We ran r²SCAN on tetragonal silver copper aluminum sulfide Ag2CuAlS4 [I-4, tetragonal] and found that its plasma energy is 2.49 eV, its square root of the mean-square Fermi velocity is 2.29 ×10⁵ m/s, its electrical resistivity times electron MFP is 21.1 ×10⁻¹⁶ Ω m², its minimum plasma frequency is 2.39 eV, its maximum Drude plasma frequency is 2.54 eV and its ρ × λ (best axis) is 19.6 ×10⁻¹⁶ Ω m².

When trigonal potassium thallium calcium chloride KTlCaCl6 [P-31c, trigonal] is calculated with r2SCAN+rVV10, the per-atom electron population of the occupied K(3p) states is 6.0, the normalized first moment of the occupied K 3p projected density of states about the VBM is -10.75 eV, the per-atom electron population of the occupied Tl(6s) states is 1.0, the normalized first moment of the occupied Tl 6s projected density of states about the VBM is -5.26 eV, the per-atom electron population of the occupied Tl(6p) states is 1.3 and the per-atom electron population of the occupied Cl(3p) states is 5.6.

We ran r²SCAN on triclinic Na4GeO4 (sodium orthogermanate) [P-1, triclinic] and found that its conduction-band effective mass is 0.43 m_0.

When monoclinic CdCu2S3SeSn [Cm, monoclinic] is calculated with r²SCAN, the me* (⊥ ab) is 0.075 m_0, the effective mass of electrons along the crystallographic a axis is 0.092 m_0 and the electron effective mass along b is 0.097 m_0.

When monoclinic Ba3Cu4O20SrY8 [Pm, monoclinic] is calculated with r²SCAN, the second-order elastic constant C46 is 1.9 GPa.

We ran r²SCAN on RbSbB2O6 [Cc] and found that its Sb NQCC (absolute value) is 90.9 MHz and its highest Sb NQR frequency is 24.6 MHz.

When CaMnSiO4 [Pnma] is calculated with r2SCAN+U, the bandgap pressure coefficient αP is 10.4 meV/GPa, the calculated V(dE_g/dV) is -1.13 eV, the calculated derivative of the smallest direct gap with respect to ln V is -0.99 eV, the d ln M/d ln V is 0.05 and the inverse volume compressibility is 108 GPa.

We ran r²SCAN on trigonal Ca6F2IN3 [P-3m1, trigonal] and found that its enthalpy of formation is -1.94 eV atom⁻¹.